RPBE predicts that a complex of tungsten substituting for molybdenum and oxygen substituting for sulfur in molybdenite (MoS2) (space group P63/mmc) (2H structure with measured lattice constants, Cs-symmetric defect in charge state 0) has a length of the defect's O-W bond of 2.057 angstrom.
r2SCAN predicts that Cu (space group Fm-3m) (shear plane (111), shear direction [11-2], remaining stresses zero) has a bond length d of the most stretched Cu–Cu pair at a shear strain of 14% of 2.678 angstrom, a bond length d of the most stretched Cu–Cu pair at a shear strain of 15.8% of 2.698 angstrom and a bond length d of the most stretched Cu–Cu pair at a shear strain of 17.5% of 2.717 angstrom.